Relaxed structures from a DFT study of the gas-phase protolysis Al(CH3)2Cl + (CH3)3CNH2 → Al((CH3)3CNH)(CH3)Cl + CH4

They can include metastable forms and fragments. Learned potentials proposed many of the starting structures.

A free molecule (1 Al, 5 C, 1 Cl, 13 H and 1 N atoms, singlet), relaxed in ωB97X-D3(BJ):
21
pbc="F F F"
Al -0.221 2.019 -0.688
C -0.239 1.678 -2.596
H 0.662 1.136 -2.925
H -0.294 2.622 -3.16
H -1.107 1.062 -2.885
C 1.363 -0.914 1.515
H 2.243 -0.498 1
H 1.496 -2.003 1.615
H 1.326 -0.483 2.529
C 0.08 -0.577 0.739
C 0.168 -1.159 -0.673
H -0.741 -0.932 -1.252
H 1.036 -0.749 -1.214
H 0.279 -2.253 -0.635
C -1.135 -1.174 1.467
H -2.061 -0.948 0.915
H -1.229 -0.747 2.478
H -1.045 -2.268 1.568
N -0.069 0.879 0.65
H -0.099 1.296 1.573
Cl -0.413 4.014 -0.02

The reactants' complex (1 Al, 6 C, 1 Cl, 17 H and 1 N atoms, singlet), relaxed in ωB97X-D3(BJ):
26
pbc="F F F"
Al -0.539 0.416 1.776
C -0.181 -1.35 2.551
H -0.577 -1.394 3.58
H 0.899 -1.574 2.629
H -0.651 -2.178 1.993
C -2.328 0.876 1.121
H -3.015 0.928 1.984
H -2.757 0.135 0.424
H -2.367 1.864 0.632
Cl 0.372 2.023 2.927
C -0.347 0.925 -1.853
H 0.033 1.956 -1.939
H -1.314 0.954 -1.335
H -0.508 0.54 -2.871
C 0.651 0.034 -1.111
C 2.006 0.035 -1.827
H 2.734 -0.601 -1.298
H 1.902 -0.354 -2.851
H 2.419 1.055 -1.891
C 0.114 -1.392 -0.975
H 0.789 -2.015 -0.369
H 0.019 -1.855 -1.968
H -0.877 -1.397 -0.497
N 0.829 0.595 0.267
H 1.033 1.592 0.212
H 1.66 0.183 0.692
